Formula; System; Functional; Remark; Result
breakup of the adsorbed acetylacetonate complex Co(CH3C(O)CC(CH3)O)(acac) into the adsorbates Co(acac) and CH3C(O)CC(CH3)O on cobalt/silicon-terminated CoSi2(110); acac: acetylacetonate; harmonic transition-state theory on RPBE//rev-vdW-DF2; "the surface itself rearranges; the barrier may be too low, as DFT didn't follow the whole path; the barrier may be far too high, as the path may not begin at the reactant's lowest pose"; 300 °C reverse rate constant per site at unit coverages, log10(k/s⁻¹) -7.3
Si3H8* → SiH3SiH2* + SiH3* on the (111) face of NiSi, Ni/Si-terminated, with 6.9 Cl nm⁻² preadsorbed; 1.16 nm² cell; harmonic transition-state theory on RPBE//rev-vdW-DF2; -; "300 °C reverse rate constant per site at unit coverages, log10(k/s⁻¹) -11.0; decadic logarithm of the reactive sticking coefficient at 300 °C in the absence of blocking by the layer -35.2"
the reaction RuO3* → RuO2* + O* on Ru(0001) precovered with 15.7 Si per nm²; 1.02 nm² cell; harmonic transition-state theory on RPBE//rev-vdW-DF2; "the barrier may be far too high, as the path may not begin at the reactant's lowest pose; the layer is metastable; only an estimate, as no saddle converged"; 300 °C reverse rate constant per site at unit coverages, log10(k/s⁻¹) 1.9
loss of CH3 from adsorbed AlH(CH3)2, giving AlH(CH3)* and CH3*, on Al-terminated RuAl(100) already carrying 11.2 CO per nm²; 1.07 nm² cell; harmonic transition-state theory on RPBE//rev-vdW-DF2; "the layer rearranges into a higher form than its reference, and a lower one may exist; an adsorbed state may be short-lived; the barrier may be too low, as DFT didn't follow the whole path"; 300 °C reverse rate constant per site at unit coverages, log10(k/s⁻¹) 7.4
dissociation of adsorbed Mo(NH3)I4 into adsorbed Mo(NH3)I3 and I on Mo/N-terminated β-Mo2N(001); -; harmonic transition-state theory on r2SCAN+rVV10//rev-vdW-DF2; "the same calculation in rev-vdW-DF2 missed its lab check on barriers; may include the slab's own magnetism; close to its periodic image, so may depend on the cell's size; no saddle, as the path falls straight to the products; a reactant or product has no intact minimum; further bonds break past the saddle"; 300 °C reverse rate constant per site at unit coverages, log10(k/s⁻¹) 10.4
O2* dissociation to 2 O* on acac/Rh(211) at 1.7 acac/nm²; 1.78 nm² cell, acac: acetylacetonate; harmonic transition-state theory on r2SCAN+rVV10//rev-vdW-DF2; "the same calculation in rev-vdW-DF2 missed its lab check on clean surfaces' barriers; the slab's lower magnetic state isn't used"; 300 °C reverse rate constant per site at unit coverages, log10(k/s⁻¹) -11.9
reaction Mo(PhMe)2* → Mo(cyclo[C(CH2)CHCHCHCHCH])(PhMe)* + H* on Mo(110) precovered with 9.1 O per nm²; 1.75 nm² cell; harmonic transition-state theory on optB88-vdW//rev-vdW-DF2; "the same calculation in rev-vdW-DF2 missed its lab check on clean surfaces' barriers; the barrier may be too high, as the path starts above the reactants' lowest state; the layer rearranges into a higher form than its reference, and a lower one may exist"; 300 °C reverse rate constant per site at unit coverages, log10(k/s⁻¹) -9.1
elementary step AlH(CH3)2(ads) → Al(CH3)2(ads) + H(ads) on NiAl(110) terminated by both Al and Ni, at a 1-dimethylamino-2-propoxide precoverage of 2.4 nm⁻²; 1.64 nm² cell, dmap: 1-dimethylamino-2-propoxide; harmonic transition-state theory on rev-vdW-DF2; "this method missed its lab check on clean surfaces' barriers; the layer rearranges into a higher form than its reference, and a lower one may exist; the layer rearranges into a lower form than its reference; the layer has a lower arrangement that the search missed; only an estimate, as no saddle converged"; 300 °C reverse rate constant per site at unit coverages, log10(k/s⁻¹) 12.1